PBE gives the (110) facet of Rh2CdPb3 (Fmm2) (film thickness 10.0 Å) a mean distance to the nearest neighbour of 2.772 Å, a distance between the film's outermost nuclei of 9.287 Å and a shortest distance between two atoms of 2.712 Å.
PBEsol predicts that the (100) surface of costibite CoSbS (Pmn21) (3.6 Å film) has a mean distance to the nearest neighbour of 2.238 Å, a distance between the film's outermost nuclei of 2.545 Å and a shortest distance between two atoms of 2.117 Å.
PBEsol gives the (001) surface of YNbO4 (P2/c) (5.3 Å film) a mean distance to the nearest neighbour of 1.909 Å, a distance between the film's outermost nuclei of 4.514 Å and a shortest distance between two atoms of 1.817 Å.
PBEsol predicts that the (10-10) surface of Ti4Al2CN (P-3m1) (10.4 Å film) has a mean distance to the nearest neighbour of 2.225 Å, a distance between the film's outermost nuclei of 9.204 Å and a shortest distance between two atoms of 2.001 Å.